{"formula": "C26H10F4S4", "sg": "No. 14", "xc": "r2SCAN+rVV10", "harmonic mean of the directional hole effective masses [mₑ]": 4.797}
{"formula": "antimony(III) iodide", "sg": "No. 162", "xc": "DFT-LDA", "elastic modulus C33 [GPa]": 19.80, "elastic modulus C44 [GPa]": 4.39, "polycrystalline Poisson's ratio ν (Hill average)": 0.280}
{"formula": "molybdenum digermanide", "sg": "No. 180", "case": "+0.75% biaxial strain parallel to (0001)", "xc": "PBEsol+DMFT", "calculated electronic band gap [eV]": 0.00, "measured": "unstrained MoGe2 (phase not stated): band gap 0 eV (metallic, no gap)"}
{"formula": "ordered Ta2.5Nb0.5S4", "sg": "No. 6", "case": "pressurized to 4.5 GPa", "xc": "GGA-PBEsol", "electronic DOS in a window of about ±0.4 eV centered on the Fermi energy [states/eV per atom]": 0.354}